AsO4Sb [P21/m], 121Sb Mössbauer parameters / r2SCAN+rVV10 / chemical isomer shift of antimony with respect to InSb: -6.24 mm/s / quadrupolar coupling constant at the Sb nucleus: 15.25 mm/s / EFG Vzz (Sb): -34.8 ×10²¹ V/m² / EFG asymmetry parameter η at the Sb site: 0.01
GaIrMnTi [I-4m2] / r2SCAN meta-GGA / largest magnetic moment from the spin density integrated over an atomic sphere: 3.70 Bohr magnetons
Pd2Te2Se [P21/m] / r2SCAN meta-GGA / bulk resistivity times mean free path along the axis where the product is largest: 23.1 ×10⁻¹⁶ Ω m²
La2N5PTh [I4/mcm] / r2SCAN shifted to the HSE06 gap / n∞: 2.68 / electronic part of the relative permittivity (εel): 7.20 / RI at 589 nm: 2.87 / static electronic birefringence: 0.020 / refractive-index anisotropy at 589 nm: 0.016 / photon energy at which the direct absorption coefficient reaches 1 μm⁻¹: 2.42 eV
Mg6O8Pd [Fm-3m] / r2SCAN meta-GGA / EFG Vzz (Mg): 0.34 ×10²¹ V/m² / EFG asymmetry parameter η at the Mg site: 0.12 / size of the Mg NMR quadrupolar coupling CQ: 1.65 MHz / Mg NQR frequency ν_NQR (highest line): 0.494 MHz / EFG Vzz (Pd): 0.00 ×10²¹ V/m²
BaPuO3 [Pnma] / r2SCAN+U / net spin moment: 0.80 μB per atom
GaH8N4Rb [P4/n] / r2SCAN+rVV10 / mn* parallel to the (001) plane: 0.39 m_0 / conduction-band effective mass along c: 0.45 m_0
Cu2GaLa [P63/mmc] / r2SCAN meta-GGA / Drude plasma frequency: 4.31 eV / vF,rms: 4.19 ×10⁵ m/s / figure of merit ρ0λ: 14.0 ×10⁻¹⁶ Ω m² / minimum plasma energy ħω_p: 3.12 eV / largest principal value of ωp: 4.79 eV / ρ0λ along the best axis: 12.8 ×10⁻¹⁶ Ω m²